Rh3In4 (R-3m) by r²SCAN+SOC → formation enthalpy -0.49 eV atom⁻¹
Ni₂CuAl₂ (R3m) by HSE06 hybrid DFT (remark: doubtful: it includes the strain energy of another functional's geometry) → formation enthalpy -0.25 eV atom⁻¹
Na₄H₄Cl₅F₃ (Cm) by PET-MAD-S 1.6+D3(BJ) (machine-learned potential) → formation enthalpy -1.75 eV atom⁻¹
Nb₆Si₃S₃TeSe₂ (P31m) by DFT-LDA (remark: doubtful: it includes the strain energy of another functional's geometry) → formation enthalpy -0.71 eV atom⁻¹
InGaAlN₃ (Cc) by WC (remark: doubtful: it includes the strain energy of another functional's geometry) → formation enthalpy -0.69 eV atom⁻¹
LaB₂C₂ (P4/mbm) by SCAN (remark: doubtful: it includes the strain energy of another functional's geometry) → formation enthalpy -0.57 eV atom⁻¹
BaSiF₆ (Fm-3m) by r²SCAN+D4 → formation enthalpy -3.77 eV atom⁻¹; vs expt.: BaSiF6 (R-3m): formation enthalpy = -2894 kJ/mol (298 K)
PtAuAg₂ (P-6m2) by r2SCAN meta-GGA → formation enthalpy -0.06 eV atom⁻¹
Ti₆Pb₂O (P-3m1) by SCAN (remark: doubtful: it includes the strain energy of another functional's geometry) → formation enthalpy -0.82 eV atom⁻¹
SrHgO₂ (R-3m) by SevenNet-l3i5 (machine-learned potential) → formation enthalpy -1.69 eV atom⁻¹
HfTi₂TaS₂Te₅Se (Pm) by mBEEF (remark: doubtful: it includes the strain energy of another functional's geometry) → formation enthalpy -0.89 eV atom⁻¹
CeNiAlSi3 (Cmcm) by PET-OMat-S (machine-learned potential) (remark: doubtful: it relaxed to a cell whose proportions differ from the given one's by over 8%) → formation enthalpy -0.49 eV atom⁻¹
ordered Cd₀.₈Zn₀.₂Te (I-4) by DFT-LDA (remark: doubtful: it includes the strain energy of another functional's geometry) → formation enthalpy -0.37 eV atom⁻¹
MgPd5Ag4 (P4/mmm) by HSE06 hybrid DFT (remark: doubtful: it includes the strain energy of another functional's geometry) → formation enthalpy -0.29 eV atom⁻¹
Ca2Cu3 (P-3m1) by DFT (PBEsol) → formation enthalpy -0.06 eV atom⁻¹
Mn₃ReAu₄Ga₈ (Fmm2) by MACE-MPA-0 (machine-learned potential) → formation enthalpy -0.09 eV atom⁻¹